formula & space group & case & functional & remark & result \\
\hline
bare W(110) & - & O atom (bonded to O, and to W of the surface) of intact adsorbed O2, coverage 0.88 per nm² & RPBE ΔSCF on r²SCAN+rVV10 geometries & its lab check passed, but had no case like this; at best metastable, as a reacted form is lower & O 1s BE (vs. EF, one-point calibration to experiment) 532.55 eV \\
rearranged form of amorphous Si3N4 with F and NH & - & one impact of a neutral 25 eV Ne atom, incident along the normal, on a line that passes 1.77 Å from H 0.7 Å above the top and 1.30 Å from N at the top, slab at 0 K & r²SCAN molecular dynamics & one trajectory, not a mean; a learned potential made the glass & max. Ne depth relative to the highest host atom (positive below, negative above) 0.43 Å; projectile–F d_min over the whole run 1.90 Å; projectile–H d_min over the whole run 1.64 Å; projectile–N d_min over the whole run 1.53 Å; projectile–Si d_min over the whole run 1.47 Å; energy of the most energetic Si recoil in the target 2.26 eV \\
F-adsorbed Rh(111) (θ = 4.0 F/nm², initially adsorbate-free surface) & - & removal of one surface atom as Rh(g), 0.75 nm² supercell & r²SCAN+rVV10 & not checked against measurements; an upper bound; r2SCAN+rVV10's magnetism here may be an artefact & energy of removal at the most favourable site found, using surface ligands where any are needed 6.77 eV \\
reaction Hf(cyclo[CCHCHCHCH])Cl3* → HfCl3* + cyclo[CCHCHCHCH]* on Hf/N-terminated HfN(100) & - & - & rev-vdW-DF2 & this method missed its lab check & forward barrier Ea,fwd, referenced to the adsorbed reactant 2.35 eV \\
glassy ZrO₂ & - & reaction Zr-O + HBr → Zr-Br + H-O of one molecule with one Zr-O bond, one typical reaction site, bond length 2.38 Å, first shell of the attacked Zr: 6 O, of the leaving O: 4 Zr at 86°, 92° and 92° to the bond & PBE0-D3(BJ) on r²SCAN+rVV10 geometries & the same calculation in r2SCAN+rVV10 missed its lab check on reaction energies; a learned potential made the glass; other bonds change too; the search is unsure in glasses with a metal; the molecule falls apart with no barrier & product-state energy with the free molecule plus empty glass as the zero of energy (negative = more stable) 1.55 eV \\
α-cristobalite SiO₂(101) surface with 4.9 single silanol groups per nm² & - & band of the Si-O stretch of OH bonded to Si (mixed with the motion of the slab's own bonds; the lower in wavenumber of 2 such; one mode per cell) at the reacting site before the step O-HfCl3* + H2O → O-HfCl2(OH)* + HCl (earlier: HfCl4 binds at O-H and loses Cl as HCl), 1.6 nm² surface cell & rev-vdW-DF2 & - & average length of the bonds undergoing the stretching vibration 1.647 Å \\
AlI₂/NiAl(100) (Al-terminated) & - & - & rev-vdW-DF2 & an adsorbate has partly split; some starts fell apart, so it may be short-lived & shortest aluminum-aluminum bond from adsorbate to surface 2.52 Å; shortest I–Al bond length between adsorbate and surface 2.69 Å; maximum Al-I bond length within the adsorbate 3.07 Å \\
gaseous SiCl2(iPr-amd) & - & name: dichloro(N,N'-diisopropylacetamidinato)silicon & ωB97M-V//ωB97X-D3(BJ) & not checked against measurements & AIE 4.47 eV \\
4H-SiC & P6₃mc & Ta_C, 4H lattice with 1·10²⁰ cm⁻³ Ta_C(k) centers, off-site geometry, +2 charge state, 1 unpaired electron each, ignoring phonon scattering by electrons and holes, average over x, y and z & PBEsol (partly with r²SCAN force constants) + T-matrix and Boltzmann transport & the same calculation in r2SCAN missed its lab check on dopants that give free carriers; the defect's scattering is probably a little low; leaves out scattering by the defect's spin or reorientation; from a small supercell, whose images affect the defect strongly & lattice thermal conductivity at 300 K with defect scattering from force-constant changes only 160 W/(m K) \\
Se-doped GaAlAs₂ (P-4m2, 3.12% of As sites substituted, 6.8×10²⁰ cm⁻³) & - & ordered alloy, neutral dopants in a periodic supercell, undoped r2SCAN lattice parameters, without SOC & r2SCAN & not checked against measurements & Fermi level relative to the conduction band minimum in the rigid-band model of the undoped host with the same number of electrons 0.440 eV; DOS at the Fermi level in the rigid-band approximation (undoped host, same electron density) 5e+21 per eV per cm³ \\
the reaction MoOF4* → MoOF3* + F* on Mo(110) precovered with 10.7 O per nm² & - & 1.12 nm² cell & harmonic transition-state theory on optB88-vdW//rev-vdW-DF2 & the same calculation in rev-vdW-DF2 missed its lab check on clean surfaces' barriers; the layer has a lower arrangement that the search missed; the layer rearranges into a higher form than its reference, and a lower one may exist & log₁₀ of the reaction probability per gas-surface collision at 300 °C, without blocking by the layer 0.0 \\
otherwise H-covered Si(110) & - & band of the Si-H stretch of SiH bonded to three Si (2 modes per cell) beside the reacting site before the step SiH2Cl2(g) → SiH2Cl* + Cl* (at two bonded surface atoms (bare Si and bare Ge)), 1.3 nm² cell & r²SCAN+rVV10 & not checked against measurements & infrared band strength per cell for out-of-plane polarisation 26 km/mol \\
InGaZnO₄ (amorphous, low density, 4.75 g/cm³) & - & O atom (neighbours In at 2.06 Å (which has 4 O), In at 2.16 Å (5 O), Zn at 2.16 Å (4 O), In at 2.34 Å (6 O); 2.42 Å from the defect) at an O vacancy (charge +2; the missing O was bonded to 2 In and 2 Zn; nearest metals Zn at 1.9 Å, Zn at 2.3 Å, In at 2.3 Å, In at 3.0 Å and Zn at 3.3 Å), broadening = 1 eV, energy calibrated to expt. ZnO peak & r²SCAN with half a core hole & such values missed their lab check; a learned potential made the glass; the structure isn't a minimum in HSE06; includes a lasting rearrangement of the glass & oxygen K-edge XAS onset (0.25 Mb cross-section threshold) 531.14 eV; centre of gravity of the oxygen K-edge X-ray absorption spectrum over 528–548 eV 538.22 eV; O K-edge NEXAFS peak position (1st of 3) 533.3 eV; O K-edge absorption peak energy (2nd of 3 peaks) 538.0 eV; O K-edge photoabsorption peak location (no. 3 of 3) 540.5 eV \\
bare anatase TiO₂(101) slab & - & ordered monolayer of the phosphonic acid C12H24F3O3P (R-PO(OH)2 → RPO3H* + H*, R = 12,12,12-trifluorododecyl, H* on a surface anion) & rev-vdW-DF2 & not checked against measurements; a small difference, which magnifies errors & energy change per molecule added on taking the packing density from 2.58 to 3.45 per nm² (negative if energy is released) -2.8 eV \\
gas-phase reaction TiH₂Br₂ + H₂ → TiH₃Br + HBr & - & - & ωB97X-D3(BJ) & - & interatomic distance R(Ti-H) of the newly created bond in the first product 1.68 Å; Mayer bond order between the newly bonded Ti and H atoms in the first product 0.97; Ti Hirshfeld charge (first product) 0.49 e; H-Br bond length in the second product (bond formed by the reaction) 1.42 Å; Mayer bond order (MBO) of the newly formed H–Br bond in the second product 0.99 \\
single-electron reduction of the [Cu(NH₃)₂(H₂O)₄]³⁺ complex to [Cu(NH₃)₂(H₂O)₄]²⁺ in water & - & - & r²SCAN-D4/SMD//B3LYP-D4 with no outer waters and a literature proton hydration energy & the same calculation in ωB97M-V/SMD missed its lab check; the method's mean absolute error on like measurements is 0.26 V & E° vs SHE 2.32 V \\
monoclinic HfO₂, space group P21/c, doped with lutetium (6.25% of cation sites) and containing 1.56% compensating oxygen vacancies & - & on a (111) polar-phase template at +2% epitaxial strain, in its own energetically favored orientation, one Hf₃₀Lu₂O₆₃ quasirandom configuration & r²SCAN+rVV10 & - & average Bader charge of Lu 2.19 e; average Bader charge of Hf 2.72 e; average Bader charge of O -1.36 e \\
the aqueous oxidation of the Si-Si bond of Si(OH)3-SiH2PH2 (a cluster model of phosphorus-doped silicon) by peracetic acid & - & 3 further explicit waters, etchant at 1 mol/L, multistep oxidation & PBE0-D3(BJ)/SMD//B3LYP-D4 & this method missed its lab check; the change with temperature is unreliable & lg(k/s⁻¹) per bond from Eyring theory at 80 °C and c(etchant) = 1 mol/L 0.0 \\
monoclinic HfO₂ & P2₁/c & (Sn_Hf + Sn_Hf) complex, charge state +1, total spin 1/2, approximate point group C1 & PBEsol on HSE06 geometries & - & combined contribution of all hafnium atoms to the net spin magnetisation -0.04 electrons; combined contribution of all oxygen atoms to the net spin magnetisation 1.05 electrons; combined contribution of all tin atoms to the net spin magnetisation -0.01 electrons \\
zinc-blende GaAs & - & Irᵢ, charge -1, atom: As with 4 Ga at 2.41 to 2.79 Å and 1 Ir at 2.48 Å, 2.5 Å from the defect & HSE06 ΔSCF on r²SCAN geometries & such values missed their lab check; one k-point can split like atoms by about 0.3 eV & change in arsenic 3d binding energy from its perfect-crystal value -0.45 eV \\
the reaction SiI3CH3* → SiI2CH3* + I* on Si-terminated Mo5Si3(110) & - & - & RPBE//rev-vdW-DF2 & not checked against measurements & reaction energy for separately adsorbed reactants and products -1.24 eV \\
second transition state in the aqueous cleavage of the Ge-N bond of GeF3-NH2 (a cluster model of the oxidised surface of a nitride of Ge) by OH⁻ & - & 3 further explicit waters, etchant at 1 mol/L, associative path; at this point: Ge-O forms & ωB97M-V/SMD//B3LYP-D4 & - & Wiberg bond index of the Ge–N bond to the leaving group 0.77; partial charge on the central Ge from IAO population analysis 1.77 e; leaving N atom charge (IAO) -0.94 e; Wiberg bond index (WBI) for the incipient Ge–O bond 0.10 \\
SiO2 on Si(001) (model 2) & - & Si dangling bond (backed by three Si, a model of the Pb1 centre) near the interface, 1.1 Å into the Si from interface 2, total charge +1, reaction: Si-H → H in one of that atom's back bonds & r2SCAN & one path at one site in one model; the same calculation in HSE06 missed its lab check & saddle-point energy vs. neutral passivated site plus a hole at EV of Si 2.01 eV; final-state total energy relative to the neutral passivated site plus a hole at the Si valence-band top 1.62 eV \\
a-In-Ga-O (cation ratio In:Ga = 1:2) & - & Ga atom (bonded to 4 O at 1.82 to 1.88 Å), quenched structure 4, no defects & HSE06 on r²SCAN geometries & such values missed their lab check; a learned potential made the glass & quadrupole interaction constant C_Q of the ⁷¹Ga nucleus 8.5 MHz \\
Nb_Hf point defect close to the interface of amorphous HfO₂ on amorphous SiO₂ & - & distance to interface 2 = 0.2 Å, in a-HfO₂, O coordination number 7 & HSE06 & one site in one model; this method missed its lab check & a_iso (93Nb, atom with the most spin, q = -3) -116.7 MHz \\
W adatom on Ir(110) & - & - & RPBE & the same calculation in r2SCAN+rVV10 missed its lab check on barriers & Ed (hopping, second easiest direction) 1.842 eV; exchange-mechanism migration barrier of the adatom at the surface 0.779 eV \\
bare Pt(111) & - & ordered monolayer of the phosphonic acid C11H26NO3P (R-PO(OH)2 → RPO3H* + ½ H2, R = 11-aminoundecyl), 3.75 molecules per nm², 1 per cell & rev-vdW-DF2 & this kind of calculation missed its lab check; such changes were mostly too negative & work function change upon coating -2.40 eV \\
AlP & F-43m & in tension along [100], other stresses relaxed & r2SCAN & - & length of the most stretched Al–P bond at 0% tensile strain 2.370 Å; length of the most stretched Al–P bond at 1% tensile strain 2.373 Å; length of the most stretched Al–P bond at 2.5% tensile strain 2.378 Å; length of the most stretched Al–P bond at 5% tensile strain 2.387 Å; length of the most stretched Al–P bond at 7.5% tensile strain 2.398 Å; length of the most stretched Al–P bond at 10% tensile strain 2.410 Å \\
MgO & Fm3̄m & (Ti_Mg + N_O) complex, charge +2, spin 1/2, about C2v symmetry, nucleus: Ti with 5 O at 1.98 to 2.01 Å and 1 N at 2.00 Å, part of the defect, 2.0 Å from the atom with the most spin & DD-PBE0 on HSE06 geometries & not checked against measurements & nuclear quadrupole coupling constant CQ of ⁴⁷Ti -12.2 MHz \\
bare Cu(111) surface & - & N atom (bonded to 2 C and Ge, and to Cu of the surface) of intact adsorbed Ge(NMe2)4, adsorbed at a surface density of 1.14 × 10¹⁴ per cm² & r²SCAN ΔSCF on r²SCAN+rVV10 geometries & not checked against measurements; the hole is probably overscreened in this small cell & core-level N 1s binding-energy shift (relative to N bonded to 2 C and Ge in gaseous Ge(NMe2)4, after adding the adsorbate-free surface's work function) 0.61 eV; final-state (screening) part of the N 1s shift (relative to N bonded to 2 C and Ge in gaseous Ge(NMe2)4, after adding the adsorbate-free surface's work function) -2.14 eV \\
bare InAs(110) surface & - & etch step (*As)(*Br)InBr2 → the surface without it + InBr3(g) (InBr3 leaving; once the site has reacted with 3 Br2), 1.57 nm² supercell & r²SCAN+rVV10 & not checked against measurements; a lower path may exist; no saddle was found & activation energy 1.43 eV \\
a-Ga-Zn-O (cation ratio Ga:Zn = 1:5) & - & O atom (bonded to 1 Ga and 3 Zn; 3.18 Å from the defect) at an O vacancy holding two H (charge +2; as one H on metal and a hydroxyl; the missing O was bonded to 2 Ga and 1 Zn; nearest metals Ga at 1.7 Å, Zn at 2.0 Å, Ga at 2.9 Å, Zn at 3.0 Å and Ga at 3.3 Å) & HSE06 on r²SCAN geometries & such values missed their lab check; a learned potential made the glass & ¹⁷O quadrupolar coupling constant C_Q 1.84 MHz \\